DFT results

HSE06+D3 predicts that Mg2BrI3 (space group Pm) has an average interlayer spacing of 6.979 Å. DFT-PBEsol gives a Ce(Ti) center in C54 titanium disilicide (space group Fddd) (substitution level 1/12) a density of electronic states g(E) within roughly 0.4 eV on either side of the Fermi level of 0.493 states/eV per atom. DFT-HSE06 gives a neutral V(C) center (next to 6 Hf) in ZrHfCS (space group P-3m1) (32-atom supercell, elemental reference states) (remark: doubtful: it includes the strain energy of another functional's geometry) a formation enthalpy of 3.55 eV. DFT-r2SCAN gives Lu4Te3S3O (space group C2) (remark: doubtful: the cell and its end members may not have kept one structure) an alloy formation enthalpy from the C2/m parent compounds Lu4Te3S4 and Lu4Te3O4 of 76.61 meV per atom. DFT-PBEsol gives Ni4MnCe (space group F-43m) a density of electronic states g(E) within roughly 0.4 eV on either side of the Fermi level of 1.007 states/eV per atom, a degree of spin polarisation around E_F of -37.08 % and a highest spin magnetic moment among all atomic sites of 3.794 μB. SOGGA gives Zr substituting for Hf in Hf2Mn3Ga (space group R-3m) (1 in 8) a density of electronic states g(E) within roughly 0.4 eV on either side of the Fermi level of 1.110 states/eV per atom. DFT-r2SCAN gives an In(Mn) center in MnCa2O3 (space group P-3m1) (substitution level 1/4) a lattice parameter a of 3.357 Å, a cell parameter along the c axis of 8.103 Å, an average distance from the dopant site to its 6 nearest neighbors of 2.362 Å and a change in average atomic volume of 3.015 %. DFT-r2SCAN predicts that a neutral Hf vacancy (6-fold site) in Hf5AlSn2 (space group C2/c) (32-atom cell) has a density of electronic states g(E) within roughly 0.4 eV on either side of the Fermi level of 0.841 states/eV per atom. PET-OMat-S (machine-learned potential) gives a neutral V(Sr) center in Ga4Rh2IrSr (space group R-3m) (32-atom supercell, elemental reference states) a formation enthalpy of 2.72 eV. r2SCAN+D3(BJ) gives a neutral H(i) center in VNbI6 (space group P-31m) (24-site supercell) a maximum atomic displacement in the host lattice of 0.016 Å. r2SCAN+SOC predicts that a neutral B(i) center in Cu10ZrSc (space group Pmmm) (24-atom supercell, elemental reference states) (remark: doubtful: it includes the strain energy of another functional's geometry) has a formation enthalpy of 0.53 eV. r2SCAN+SOC gives a neutral Zr-on-In antisite (12-fold site) in ZrIrIn5 (space group P4/mmm) (28-atom cell) a density of electronic states g(E) within roughly 0.4 eV on either side of the Fermi level of 0.437 states/eV per atom.